DFT results

rev-vdW-DF2 gives the reaction Ru(cymene)* → Ru(cyclo[C(C(CH3)2)CHCHC(CH3)CHCH])* + H* on Ru(0001) (cymene: p-cymene) a r(C···H) of the scissile bond in the transition structure of 1.67 Å, a magnitude of the imaginary vibrational wavenumber at the saddle point, slab kept rigid of 901 cm⁻¹, a q_Bader(ads) at the TS of 0.09 e and a ΔE_ZPE‡ for the forward reaction of -0.20 eV.
rev-vdW-DF2 predicts that the surface step CH2C(O)O* + O* → CHC(O)O* + OH* on the (321) face of molybdenum has a r(C···H) of the scissile bond in the transition structure of 1.54 Å, a hydrogen-oxygen distance in the activated complex (bond being formed) of 1.24 Å, a magnitude of the imaginary vibrational wavenumber at the saddle point, slab kept rigid of 1469 cm⁻¹, a q_Bader(ads) at the TS of -2.36 e and a ΔE_ZPE‡ for the forward reaction of -0.12 eV.
rev-vdW-DF2 predicts that the decomposition of surface-bound CH2CHCCH2 to surface-bound CH2CHCCH and hydrogen adatom on Rh(211) has a r(C···H) of the scissile bond in the transition structure of 1.43 Å, a magnitude of the imaginary vibrational wavenumber at the saddle point, slab kept rigid of 762 cm⁻¹, a q_Bader(ads) at the TS of -0.42 e and a ΔE_ZPE‡ for the forward reaction of -0.15 eV.